cotunnite hafnium oxide (#62), Cu<sub>Hf</sub>, 12.5% Cu / CAM-B3LYP / calculated highest occupied to lowest unoccupied eigenvalue gap: 4.366 eV / M<sub>tot</sub> per cell: 1 Bohr magnetons / maximum site-projected spin moment: 0.512 Bohr magnetons
L12 Rh<sub>3</sub>Ti, Y<sub>Ti</sub>, 12.5% Y / HSE12s / D(E) averaged from about 0.4 eV below to about 0.4 eV above E<sub>F</sub>: 0.591 states/eV per atom
PtRu<sub>2</sub>Ti<sub>3</sub> (#123) / r²SCAN+SOC / D(E) averaged from about 0.2 eV below to about 0.2 eV above E<sub>F</sub>: 0.841 states/eV per atom
ordered Sn<sub>0.25</sub>Si<sub>0.25</sub>Ge<sub>0.5</sub> (#26), Nb<sub>Sn</sub> (site 2 of 2), 1 in 8 / BEEF-vdW / M<sub>tot</sub> per cell: 1 Bohr magnetons / maximum site-projected spin moment: 0.723 Bohr magnetons
Ni<sub>9</sub>Ge<sub>2</sub>As (#123), Bi<sub>Ge</sub>, 1 in 8 / optB88-vdW (remark: doubtful: the average over energy may be far from the value at the Fermi level itself, and can even change the other way) / D(E) averaged from about 0.4 eV below to about 0.4 eV above E<sub>F</sub>: 0.665 states/eV per atom
Al<sub>4</sub>Ni<sub>2</sub>RhIr (110) (#123), 8.3 Å film / r2SCAN / γ<sub>surf</sub>: 1.8 J m-2
Al<sub>3</sub>PtRu<sub>2</sub> (#123) / r2SCAN / D(E) averaged from about 0.2 eV below to about 0.2 eV above E<sub>F</sub>: 0.406 states/eV per atom
ordered Mg<sub>0.25</sub>Cd<sub>0.75</sub>S (#215) / PBEsol0 / volume per atom: 24 Å^3/atom